DFT-LDA gives orthorhombic Co1 Cr5 (Cmmm) an atomic volume of 10.7 A^3/atom.
TASK predicts that tetragonal Cs2 F6 La1 Na1 (I4/m) (lattice fixed to that of Rb2NaLaF6) (remark: doubtful) has a hole effective mass (harmonic mean over directions) of 5.282 m0.
MACE-MPA-0 (machine-learned potential) gives cubic antiperovskite Ca3GeO (Pm-3m) an E_form of -1.63 eV atom⁻¹.
MACE-MPA-0 (machine-learned potential) gives ZnSiP2 (Pna21) (-1.5% uniaxial strain along [100]) an atomic volume of 19.5 A^3/atom.